Simulation summary

crystal & symmetry & theory & shear modulus (Hill average) [GPa] & Young's modulus (Hill average) [GPa] & highest zone-centre vibration of the computed cell [cm⁻¹] & energy of mixing from NaAlPo2 and NaAlTe2 in the I4/mcm structure [meV/atom] & Poisson's ratio (Hill average) & longitudinal speed of sound in a polycrystal [km/s] \\
\hline
orthorhombic AlNaPoTe & Ima2, No. 46 & PET-MAD-S 1.6 (machine-learned potential) & 8.91 & 23.66 & 338.8 & 7.252 & 0.327 & 2.576 \\